Simulation summary

Mn3FeRh4 [Pmmm]; DFT (r2SCAN); electronic density of states at the Fermi level N(E_F) 0.40 per eV per atom